Simulation summary

According to PBEsol, InGaSbP (space group R3m) has a density of 5.172 g/cm³, a mean distance to the nearest neighbour of 2.522 Å, a lattice constant a of 4.249 Å, a lattice constant c of 83.12 Å and a mean distance from the P site to its 4 nearest neighbours of 2.522 Å.

At the PBEsol level, MgZr4O8 (space group R-3m) shows a density of 4.810 g/cm³, a mean distance to the nearest neighbour of 2.132 Å, a lattice constant a of 6.433 Å, a lattice constant c of 14.95 Å and a mean distance from the Zr site to its 6 nearest neighbours of 2.143 Å.

According to PBEsol, Sn3SSeTe (space group I4mm) has a density of 6.016 g/cm³, a mean distance to the nearest neighbour of 2.847 Å, a lattice constant a of 4.259 Å, a lattice constant c of 18.10 Å and a mean distance from the Sn site to its 6 nearest neighbours of 3.019 Å.

According to PBE, HfMoSi (space group Pnma) has a density of 10.07 g/cm³, a mean distance to the nearest neighbour of 2.589 Å, a lattice constant a of 6.959 Å, a lattice constant b of 3.494 Å, a lattice constant c of 8.202 Å and a mean distance from the Mo site to its 4 nearest neighbours of 2.582 Å.

According to PBEsol, ordered SrZr0.5Hf0.5O3 (space group Pmm2) has a density of 6.427 g/cm³, a mean distance to the nearest neighbour of 2.166 Å, a lattice constant a of 4.105 Å, a lattice constant b of 8.215 Å, a lattice constant c of 4.145 Å and a mean distance from the Hf site to its 5 nearest neighbours of 2.044 Å.

At the PBEsol level, Pd4B3 (space group C2/c) shows a density of 9.884 g/cm³, a mean distance to the nearest neighbour of 2.144 Å, a lattice constant a of 6.736 Å, a lattice constant b of 5.412 Å, a lattice constant c of 8.574 Å and a β of the conventional cell of 99.96 °.

At the rev-vdW-DF2 level, ZnSnO2 (space group Pm) shows a density of 5.880 g/cm³, a mean distance to the nearest neighbour of 2.025 Å, a lattice constant a of 3.530 Å, a lattice constant b of 3.417 Å, a lattice constant c of 5.213 Å and a β of the conventional cell of 103.9 °.

At the PBEsol level, InGe2TaO6 (space group P4/mmm) shows a density of 6.786 g/cm³, a mean distance to the nearest neighbour of 2.113 Å, a lattice constant a of 4.018 Å, a lattice constant c of 8.138 Å and a mean distance from the In site to its 6 nearest neighbours of 2.044 Å.